DFT results

Task: estimate the DFT-PBEsol result for KLi2SbSe3S (Cm, No. 8) (remark: doubtful).
Answer: static εr 9